r²SCAN predicts that a (110)-oriented Y$_{4}$ScAg$_{5}$ surface in P4/mmm (9.9 Å thick film) has a mean nearest-neighbour distance of 2.957 Å, a distance between the top and bottom atomic planes of the slab of 7.749 Å and a shortest interatomic distance of 2.817 Å.
GGA-PBEsol predicts that a slab model of the (100) surface of CaPd$_{2}$Sn (slab thickness of about 8 Å, indexed in the ordered cell, Sn atoms nearest the surface replaced with Pb) has a mean nearest-neighbour distance of 2.711 Å, a vertical height h between the lowest and highest atoms of 6.322 Å and a substituent–host nearest-neighbor distance in the film of 2.661 Å.